a SnSSe monolayer (Se-Sn-S from the bottom) on SnS2, the upper layer displaced by 1/6 of the long diagonal of the cell relative to AbC CbA stacking (bottom-up stacking notation with anions in capitals, lattice-matched by strain, the AbC AcB registry lies at 1/3) was studied in r2SCAN+rVV10 (remark: not checked against measurements), where its total energy relative to the AbC AcB stacking equals 48.77 meV per unit cell, its perpendicular distance between facing atomic planes of neighbouring layers equals 3.548 Å and its ΔV (top vacuum − bottom vacuum) equals -297.3 mV.